Simulation summary

Q: What does r²SCAN give for BaSrHfTiO6 (P4/nmm) (-1.5% biaxial strain in the (001) plane)?
A: The strain energy per atom is 7.526 meV per atom and the mean biaxial stress (tension positive) is -6.216 GPa.

Task: estimate the PET-OMat-S (machine-learned potential) result for Au3CuI4 (R-3m) (remark: without LO-TO splitting).
Answer: highest-frequency Γ mode without LO–TO splitting 114 cm⁻¹

Task: estimate the GGA-PBEsol result for PbCoNb (F-43m, No. 216) (under biaxial strain of +1.5% in the (110) plane).
Answer: strain energy per atom 5.527 meV per atom and mean biaxial stress (tension positive) 3.414 GPa

Task: estimate the r²SCAN result for Ge2SeTe (Cm).
Answer: minimum first-shell distance around Se 2.608 angstrom and maximum first-shell Se–neighbour separation r_max 3.245 angstrom

Q: What does RPBE give for ordered Sn1.5Ge0.5C (I-4m2, No. 119) (uniaxial strain ∥ [110]: +1.5%)?
A: The computed energy gap is 0.00 eV.

Q: What does HSE06@PBE give for TaBiPb2O6 (I4/m, No. 87)?
A: The computed energy gap is 2.39 eV.

Q: What does GGA-PBE give for Hg2MgPAs (P3m1, No. 156)?
A: The D(E) averaged from about 0.2 eV below to about 0.2 eV above EF is 0.248 states/eV per atom.

Q: What does optB88-vdW give for W2Se3S (Cm) (-1.5% biaxial strain in the (100) plane)?
A: The directional harmonic mean hole mass ⟨1/mh*⟩⁻¹ is 0.932 m_e, the strain energy per atom is 6.888 meV per atom and the mean biaxial stress (tension positive) is -3.630 GPa.

Q: What does SevenNet-0 (machine-learned potential) give for Sc4InN5 (R-3m)?
A: The Hill-averaged shear modulus GH is 90.07 GPa, the isotropic Young's modulus in the Voigt–Reuss–Hill (VRH) scheme is 230.7 GPa, the elastic modulus C11 is 312.9 GPa, the elastic modulus C12 is 120.8 GPa, the elastic modulus C13 is 102.9 GPa and the elastic modulus C33 is 300.7 GPa.

Task: estimate the WC result for W3Ta (P2/m) (on the lattice of W3Mo).
Answer: computed energy gap 0.00 eV

Q: What does PET-OMat-S (machine-learned potential) give for Si5GeP8 (Pm)?
A: The volume per atom is 21.3 Å^3/atom.

Q: What does GGA-PBEsol give for NbTaO5 (Pm, No. 6)?
A: The minimum first-shell distance around Ta is 1.928 angstrom and the maximum first-shell Ta–neighbour separation r_max is 2.160 angstrom.

Task: estimate the PET-MAD-S 1.6 (machine-learned potential) result for inverse perovskite InSc3C (remark: without LO-TO splitting).
Answer: highest-frequency Γ mode without LO–TO splitting 459 cm⁻¹

Q: What does GGA-PBE give for CrMo2WN4 (P3m1, No. 156) (under biaxial strain of -1.5% in the (0001) plane) (remark: doubtful)?
A: The computed energy gap is 0.00 eV.

Q: What does GGA-PBE give for SnSi5C6 (P31m, No. 157)?
A: The directional harmonic mean hole mass ⟨1/mh*⟩⁻¹ is 0.654 m_e.

Task: estimate the HSE result for CrMoO6 (Pm).
Answer: computed minimum vertical band gap 2.674 eV

Q: What does HSE06@PBE give for ZnN4H8Br2 (C2/m) (+2% biaxial strain in the (001) plane, other dimensions held)?
A: The computed minimum vertical band gap is 5.722 eV.

Task: estimate the GGA-PBEsol result for ZrS2 (Fm-3m, No. 225).
Answer: mean magnitude of the group velocity on the Fermi surface 3.407 10⁵ m/s, elastic modulus C11 209.7 GPa, elastic modulus C12 62.87 GPa and elastic modulus C44 -10.06 GPa

Task: estimate the GGA-PBEsol result for Ta5Nb2Ru7 (P4/mmm) (+1.5% biaxial strain in the (001) plane) (remark: doubtful).
Answer: strain energy per atom 6.568 meV per atom

Q: What does GGA-PBE give for ordered Al1.5Ga0.5NAs (Fmm2, No. 42) (+4.5% shear, axes [001] and [010])?
A: The D(E) averaged from about 0.2 eV below to about 0.2 eV above EF is 0.159 states/eV per atom, the strain energy per atom is 7.231 meV per atom and the τ is 3.153 GPa.

Task: estimate the TPSS result for Sn2NiCo3 (Amm2, No. 38).
Answer: net magnetic moment μ 0.46 μ_B/atom

Q: What does RPBE give for an atomically thin sheet of GaIn2Se4 (both in-plane lattice constants changed by +1.5%)?
A: The computed energy gap is 0.00 eV.

Q: What does MACE-MPA-0 (machine-learned potential) give for B1 HfC (under biaxial strain of -3% in the (110) plane)?
A: The volume per atom is 12.0 Å^3/atom.

Q: What does SevenNet-0+D3(BJ) (machine-learned potential) give for Be2ZnCd3Se6 (P1)?
A: The K0 is 59 GPa.